## Si(OH)(CH3)2(OSi(OH)3) + H2O → Si(OH)2(CH3)2 + Si(OH)4 (in water), 1 M in pure H2O, no dissociation, no explicit solvent waters
DLPNO-CCSD(T)/CBS//B3LYP-D4 plus ωB97M-V/SMD solvation results
remark: checked against only a few measurements
ΔG_rxn at 25 °C: 4.8 kJ mol⁻¹

## SF4 adsorbed on bare Ge(100), with buckled dimers (p(2×2)), coverage 0.78 per nm², intact
RPBE-D3//r2SCAN+rVV10 results
remark: the same calculation in r2SCAN+rVV10 missed its lab check; at best metastable, as a reacted form is lower in r2SCAN+rVV10
adsorption energy E_ads (negative = exothermic): -0.40 eV

## gas-phase reaction V(NEt2)4 → V(NHEt)(NEt2)3 + C2H4
PBE0-D3(BJ) results
remark: not checked against measurements
molar enthalpy of reaction, Δ_rH_m, at 298 K: 88.9 kJ mol⁻¹
reaction entropy at a temperature of 298 K and a pressure of 1 bar: 177 J/(mol K)

## ion-pair production in the gas phase (e + AlHBr → AlH⁺ + Br⁻ + e)
CCSD(T)//ωB97X-D3(BJ) results
remark: not checked against measurements
thermochemical threshold at 0 K: 7.93 eV

## rhombohedral indium gallium zinc oxide (space group #160), Er-on-In substitution
DD-RSH-CAM results
remark: not converged with the cell's size; the carriers may be the host's own; a charge may not be stable; the host's gap may be too wide; 4f levels left out
trap level Et − Ev (2+/1+): 0.84 eV
trap depth Ec − Et (2+/1+): 3.63 eV
trap level Et − Ev (1+/0): 1.10 eV
trap depth Ec − Et (1+/0): 3.36 eV

## silicon, H in an interstitial position neighboring a substitutional Zn atom, charge 0, C1 but nearly Cs symmetry, local vibrational mode: the 2nd highest of 2, a bend or wag of H across its bonds to Si and Zn
r²SCAN results
remark: a nearby empty level may soften the modes too much; less sure, as it changed much in a smaller cell
²⁸Si→³⁰Si isotope shift of the harmonic frequency for one Si atom 1.49 Å from the defect's H: -3.8 cm-1

## fluorinated monoclinic HfO2(-111) with 18.3 × 10¹⁴ F atoms/cm², one impact of a neutral 25 eV H atom, incident along the normal, aimed at a point 0.1 Å from the highest Hf atom, on a line that passes 0.54 Å from F 1.8 Å above the top and 0.10 Å from Hf at the top, slab at 0 K, depths below the host's highest atom, negative above it
r2SCAN molecular dynamics results
remark: one trajectory, not a mean
E_kin of the projectile at 0.1 fs: 25.01 eV
E_kin of the projectile at 1 fs: 24.97 eV
E_kin of the projectile at 2 fs: 24.62 eV
E_kin of the projectile at 2.9 fs: 23.61 eV
E_kin of the projectile at 3.9 fs: 17.56 eV
E_kin of the projectile at 4.9 fs: 21.86 eV

## Rh thermal ALD on Rh(111) with an (EtCp)Rh(cod)–H2O pulse sequence, doses: 10 Pa for 2 s then 100 Pa for 10 s, with 5 s purges, cod: 1,5-cyclooctadiene
a mean-field microkinetic model on r2SCAN+rVV10//rev-vdW-DF2 (worse than guessing on published processes) results
remark: this model missed its lab check; the model has no sink for the precursor's carbon, so any that stays limits growth; the slab's lower magnetic state isn't used; no growth of Rh, with solid C favoured; that may be false, as this functional puts deposition too far uphill
net Rh GPC at 100 °C: 0.00 atoms/nm²
net Rh GPC at 200 °C: 0.00 atoms/nm²
net Rh GPC at 300 °C: 0.00 atoms/nm²

## solid Co(C12H20P)(acac) (C12H20P has SMILES CC(C)(C)c1ccc(C(C)(C)C)[p-]1), molecular crystal, space group P-1, Z = 2 in the primitive cell
rev-vdW-DF2 results
ρ: 1.357 g/cm^3

## TiN(111), with a full layer of O in the places of the next N, and H on one O in three, reaction O-H* + Mo(MeCp)(CO)2(NO) → O-Mo(CO)2(NO)* + MeCpH (Mo(MeCp)(CO)2(NO) = dicarbonyl(methylcyclopentadienyl)(nitrosyl)molybdenum), 0.93 nm² cell
r2SCAN+rVV10 results
remark: this method missed its lab check on barriers; the path was followed in a higher electronic state
ΔE‡ (from the adsorbed state): 1.46 eV
saddle-point energy relative to the isolated reactants: 0.54 eV

## amorphous In-Ga oxide (In:Ga = 2:1), O atom (bonded to 3 In at 2.09 to 2.17 Å), defect-free, quenched sample 1
LAK on r2SCAN geometries results
remark: such values missed their lab check; a learned potential made the glass
C_Q (e²qQ/h) of ¹⁷O: 3.54 MHz

## amorphous In-Ga-Zn-O (In:Ga:Zn = 2:1:2), Ga atom (bonded to 4 O; to 5 O without the defect; 2.18 Å from the defect) at an O vacancy holding two H (charge +2; as one H on metal and a hydroxyl; the missing O was bonded to 1 In, 1 Ga and 2 Zn; nearest metals Zn at 1.8 Å, Zn at 2.0 Å, Ga at 2.2 Å, In at 2.9 Å and Zn at 3.3 Å)
r²SCAN results
remark: not checked against measurements; a learned potential made the glass; without the cell's charged background, about 0.2 eV higher per unit of positive charge; with the core hole its sign may differ
Ga 1s XPS binding energy shift (initial-state approximation) referenced to the mean of all Ga sites in the defect-free film: 0.49 eV
initial-state Ga 1s core-level binding energy shift relative to the same atom in the defect-free structure: 0.75 eV